Computed values

DFT (r2SCAN) run on PtAg2 (P-3m1) finished: E_form = -0.06 eV/atom
r²SCAN+rVV10 run on zircon-type ScAsO4 (I41/amd) finished: E_form = -2.53 eV/atom
r²SCAN+rVV10 run on RbReO4 (Pbcn) finished: E_form = -2.03 eV/atom; vs experiment: RbReO4 (I41/a): formation enthalpy -1102.9 kJ/mol (298 K)
hybrid DFT (HSE06) run on LiCuBeSnS4 (I-4, no. 82) finished: E_form = -0.84 eV/atom